DFT results

Formula  System  Theory  Breaking rhodium–chlorine bond distance [angstrom]  Mayer bond order (MBO) of the Rh–Cl bond being broken  Breaking hydrogen–nitrogen bond distance [angstrom]  Mayer bond order (MBO) of the H–N bond being broken  Rh-N distance (forming bond) [angstrom]  Rh–N Mayer bond order (forming bond)
activated complex in the gas-phase protolytic reaction RhCl₃ + HN(CH₃)₂ → Rh(N(CH₃)₂)Cl₂ + HCl  singlet-state reaction  ωB97X-D3(BJ)  2.54  0.40  2.91  0.00  1.93  0.96